First-principles data

Calculations on Ga6Sr4O12Se (I-43m) with r2SCAN yield a net magnetization of 0.0 μB per atom.
With r2SCAN, we obtain for NdZrSb (I4/mmm) (remark: 4f moments left out; the magnetic order is undecided) a net magnetization of 0.1 μB per atom.
With r2SCAN, we obtain for HgTeO3 (P-1) a net magnetization of 0.0 μB per atom.
Calculations on HgTa18Ge11 (C2) with r2SCAN yield a net magnetization of 0.0 μB per atom.
Calculations on Ba2MgGe2O7 (P-421m) with r2SCAN yield a net magnetization of 0.0 μB per atom.
Calculations on Zr3Ge (I-4) with r2SCAN yield a net magnetization of 0.0 μB per atom.
Calculations on NbCu3Te2S2 (Cmm2) with HSE06+D3 yield a net magnetization of 0.0 μB per atom.
Calculations on Pb5O4(SO4) (P21/c) with HSE06 yield a net magnetization of 0.0 μB per atom.
Calculations on Mn7Ba24SiO40 (I-4m2) with HSE06 (remark: the magnetic order is undecided) yield a net magnetization of 0.0 μB per atom.
With r2SCAN, we obtain for GdNa2KBr6 (P2_1) (remark: the magnetic order is undecided) a net magnetization of 0.7 μB per atom.
Calculations on CuIrHf (Imma) with r2SCAN yield a net magnetization of 0.0 μB per atom.
With r2SCAN, we obtain for YCoAsO (P4/nmm) (remark: the magnetic order is undecided) a net magnetization of 0.1 μB per atom.
Calculations on La12In20O47Te (P1) with HSE06 yield a net magnetization of 0.0 μB per atom.
Calculations on In2Y4N (I4/mmm) with r²SCAN+rVV10 yield a net magnetization of 0.0 μB per atom.
With HSE06, we obtain for rock-salt PbSe (Fm-3m) a net magnetization of 0.0 μB per atom.
Calculations on NaHf3Te6 (P-3m1) with rev-vdW-DF2 yield a net magnetization of 0.0 μB per atom.
With r2SCAN, we obtain for In6Pd6Ca (Immm) a net magnetization of 0.0 μB per atom.
Calculations on antifluorite SnMg2 (Fm-3m) with r2SCAN yield a net magnetization of 0.0 μB per atom.
Calculations on MgCu2P2S6 (R3) with r2SCAN yield a net magnetization of 0.0 μB per atom.
Calculations on Tl4Pt4K3 (I-43m) with r²SCAN+rVV10 yield a net magnetization of 0.0 μB per atom.
Calculations on KSbO3 (Fd-3m) with r²SCAN+rVV10 yield a net magnetization of 0.0 μB per atom.
Calculations on SnCu5Y (Pnma) with r2SCAN yield a net magnetization of 0.0 μB per atom.
With r2SCAN, we obtain for Ba2MgUO6 (Fm-3m) a net magnetization of 0.0 μB per atom.
With LDA, we obtain for W3B2 (P4/mbm) a net magnetization of 0.0 μB per atom.